[r2SCAN+rVV10] Rb3K3Te4Se2 (P-62m): minimum Se–Se interatomic distance = 2.40 Å, minimum Te–Te interatomic distance = 2.82 Å, shortest K–Se distance = 3.38 Å, shortest Rb–Se distance = 3.46 Å
[r2SCAN meta-GGA] cubic Ti2CrNi (Fm-3m): shortest Ti–Cr distance = 2.59 Å, shortest Ti–Ni distance = 2.59 Å
[r2SCAN meta-GGA] tetragonal Zn2SnS4 (P-42m): shortest Zn–S distance = 2.34 Å, shortest Sn–S distance = 2.42 Å
[r2SCAN meta-GGA] monoclinic NaSbP2S6 (P2_1/c): shortest P–S distance = 1.98 Å, shortest Sb–S distance = 2.60 Å, shortest Na–S distance = 3.00 Å
[r2SCAN+rVV10] orthorhombic Ca5Al2Bi6 (Pbam): shortest Al–Bi distance = 2.77 Å, shortest Ca–Bi distance = 3.17 Å
[r2SCAN+U+rVV10] monoclinic RbPb2VCl8 (P2/m): shortest V–Cl distance = 2.40 Å, shortest Pb–Cl distance = 2.80 Å, shortest Rb–Cl distance = 3.09 Å
[r2SCAN meta-GGA] cubic ZnGaBi (F-43m): shortest Zn–Bi distance = 2.86 Å, shortest Zn–Ga distance = 2.86 Å
[r2SCAN meta-GGA] rhombohedral Pu2Ir3Al (R-3m): shortest Ir–Al distance = 2.54 Å, minimum Pu–Pu interatomic distance = 2.84 Å
[r2SCAN meta-GGA] rhombohedral Ca3Ni7Ga2 (R-3m): shortest Ni–Ga distance = 2.40 Å, minimum Ni–Ni interatomic distance = 2.48 Å, shortest Ca–Ni distance = 2.94 Å, shortest Ca–Ga distance = 2.98 Å
[r2SCAN+rVV10] monoclinic Ba4PdPt (C2/c): shortest Ba–Pt distance = 3.04 Å, shortest Ba–Pd distance = 3.07 Å
[r2SCAN+rVV10] C9H7N5 (P-1): shortest C–H distance = 1.08 Å, shortest C–N distance = 1.16 Å, minimum N–N interatomic distance = 1.31 Å, minimum C–C interatomic distance = 1.38 Å
[r2SCAN meta-GGA] L21 HoAu2In: shortest Au–In distance = 2.99 Å, shortest Ho–Au distance = 2.99 Å
[r2SCAN+rVV10] trigonal Cs3SrPb2Cl9 (P-3m1): shortest Sr–Cl distance = 2.81 Å, shortest Pb–Cl distance = 2.82 Å, shortest Cs–Cl distance = 3.95 Å
[r2SCAN meta-GGA] hexagonal Zr6PdTe2 (P-62m): shortest Zr–Pd distance = 2.70 Å, shortest Zr–Te distance = 2.98 Å
[r2SCAN meta-GGA] orthorhombic LaPtZn2 (Cmcm): shortest Pt–Zn distance = 2.67 Å, shortest La–Pt distance = 2.85 Å
[r2SCAN meta-GGA] tetragonal SrMnRuAs2 (I-4m2): shortest Mn–As distance = 2.47 Å, shortest Ru–As distance = 2.47 Å, shortest Sr–As distance = 3.30 Å